First-principles data

formula, space group, system, theory, remark, result
wurtzite aluminum nitride, -, "Li replacing Al, charge -1, spin 1/2, about C3v symmetry, nucleus: N with 3 Al at 1.82 to 1.85 Å and 1 Li at 1.95 Å, 3.34 Å from the atom with the most spin, mean of 3 alike", DD-PBE0 on HSE06 geometries, "the sign means little, as η is near 1", ¹⁴N quadrupole coupling constant e²qQ/h -0.59 MHz
zircon-type hafnium silicate, -, "pair made of N replacing O and a Si antisite on the Hf site, charge -2, spin 1/2, about C1 symmetry, nucleus: N with 2 Si at 1.65 to 1.68 Å and 1 Hf at 2.15 Å, part of the defect, 1.68 Å from the atom with the most spin", hybrid DFT (HSE06), "the sign means little, as η is near 1", ¹⁴N quadrupole coupling constant e²qQ/h -1.06 MHz; electric field gradient asymmetry parameter 0.99
cubic diamond (carbon), -, "pair made of a substitutional Al impurity and a substitutional N impurity, charge -1, spin 1/2, about Cs symmetry, nucleus: N with 2 C at 1.41 Å and 1 Al at 1.71 Å, part of the defect, 1.99 Å from the atom with the most spin", r²SCAN on HSE06 geometries, -, ¹⁴N quadrupole coupling constant e²qQ/h 4.61 MHz; spin-up minus spin-down electron count in the atom's Voronoi cell 0.198 electrons
h-boron nitride, -, "pair made of a N antisite on the B site and a N antisite on the B site, at the measured lattice, charge -1, spin 1/2, about C1 symmetry, nucleus: N with 2 B at 1.42 to 1.44 Å and 1 N at 1.46 Å, 4.13 Å from the atom with the most spin", r²SCAN on HSE06 geometries, "a lower, rearranged state exists", ¹⁴N quadrupole coupling constant e²qQ/h 4.26 MHz; spin-up minus spin-down electron count in the atom's Voronoi cell 0.016 electrons
theta-alumina, -, "pair made of F replacing O and N replacing O, charge +1, spin 1/2, on the O site with 3 Al at a mean 1.83 Å and the O site with 3 Al at a mean 1.79 Å, about C1 symmetry, nucleus: N with 3 Al at 1.83 to 1.88 Å, part of the defect and with the most spin", r²SCAN on HSE06 geometries, -, ¹⁴N quadrupole coupling constant e²qQ/h 5.45 MHz; spin-up minus spin-down electron count in the atom's Voronoi cell 0.840 electrons
β-silicon nitride, P6_3/m, "pair made of a Si antisite on the N site and Ti replacing Si, charge +2, spin 3/2, on the N site with 3 Si at a mean 1.74 Å, about Cs symmetry, nucleus: N with 3 Si at 1.74 to 1.76 Å and 1 Ti at 2.75 Å, 2.75 Å from the atom with the most spin, mean of 2 alike", r²SCAN on HSE06 geometries, the ground state is unsure, ¹⁴N quadrupole coupling constant e²qQ/h -1.73 MHz; spin-up minus spin-down electron count in the atom's Voronoi cell 0.043 electrons
α-gallium nitride, -, "pair made of As replacing N and Fe replacing Ga, charge -1, spin 2, about C1 symmetry, nucleus: N with 4 Ga at 1.95 to 1.98 Å, 2.69 Å from the atom with the most spin", r²SCAN on HSE06 geometries, -, ¹⁴N quadrupole coupling constant e²qQ/h -0.17 MHz; spin-up minus spin-down electron count in the atom's Voronoi cell 0.035 electrons
anatase (titanium dioxide), -, "pair made of Mg replacing Ti and N replacing O, charge 0, spin 1/2, about Cs symmetry, nucleus: N with 1 O at 1.36 Å and 2 Ti at 1.95 to 2.02 Å, part of the defect and with the most spin", PBEsol on HSE06 geometries, "the sign means little, as η is near 1", ¹⁴N quadrupole coupling constant e²qQ/h -4.65 MHz
sinoite (disilicon dinitride oxide), -, "Bi replacing Si, charge -2, spin 1/2, about C1 symmetry, nucleus: N with 2 Si at 1.64 Å, 2.65 Å from the atom with the most spin", PBEsol on HSE06 geometries, "this charge is never the stable one; the sign means little, as η is near 1", ¹⁴N quadrupole coupling constant e²qQ/h -1.07 MHz